Calculated properties

Compound, Symmetry, System, Method, Remark, Result
electron-impact ion-pair formation from gas-phase SnBrI3 giving SnI3⁺ and Br⁻, -, -, r2SCAN-D4//ωB97X-D3(BJ), not checked against measurements, thermochemical threshold energy at 0 K 7.24 eV
filled skutterudite Os4LaP12, "Im-3, no. 204", r2SCAN-relaxed structure, HSE06 + Boltzmann transport with a constant mean free path, the same calculation in r2SCAN missed its lab check, ordinary weak-field Hall coefficient at 295 K (negative if electron-like) 8.67 ×10⁻¹⁰ m³/C